| formula | functional | remark | static k value |
|---|---|---|---|
| a-Al$_{0.7}$Hf$_{0.19}$Ti$_{0.11}$O$_{1.65}$ | r²SCAN | a learned potential made the glass | 12.1 |
| amorphous Zn65In20Sn15 oxide | r²SCAN | a learned potential made the glass | 14.4 |
| amorphous Zr61Ti23La16 oxide | r²SCAN | a learned potential made the glass | 22.9 |
| amorphous Ge16Te52Se32 | r²SCAN | a learned potential made the glass | 22.2 |
| a-Si$_{0.77}$Y$_{0.23}$O$_{1.89}$ | r²SCAN | a learned potential made the glass | 6.41 |
| a-Sn$_{0.64}$Zr$_{0.3}$Zn$_{0.06}$O$_{1.94}$ | r²SCAN | a learned potential made the glass | 14.6 |
| a-Se$_{0.73}$As$_{0.27}$ | r²SCAN | a learned potential made the glass | 10.2 |
| amorphous Hf33Ba31La30Al6 oxynitride with 14% N | r²SCAN | a learned potential made the glass | 17.9 |
| a-Zn$_{0.76}$Hf$_{0.24}$O$_{1.24}$ | r²SCAN | a learned potential made the glass | 14.4 |
| a-Ti$_{0.69}$Hf$_{0.23}$Zr$_{0.08}$O$_{x}$ | r²SCAN | a learned potential made the glass | 30.4 |
| a-Ta$_{0.56}$Si$_{0.35}$Hf$_{0.09}$O$_{2.28}$ | r²SCAN | a learned potential made the glass | 11.0 |
| a-Sn$_{0.5}$Si$_{0.28}$Ga$_{0.22}$O$_{1.89}$ | r²SCAN | a learned potential made the glass | 10.9 |
| amorphous Al64Si25B11 oxynitride with 39% N | r²SCAN | a learned potential made the glass | 7.66 |
| a-Hf$_{0.82}$Al$_{0.12}$Ba$_{0.06}$O$_{1.88}$ | r²SCAN | a learned potential made the glass | 17.8 |
| a-Si$_{0.61}$B$_{0.26}$Ba$_{0.13}$O$_{1.74}$ | r²SCAN | a learned potential made the glass | 5.28 |
| amorphous In80Ga20 oxide | r²SCAN | a learned potential made the glass | 16.5 |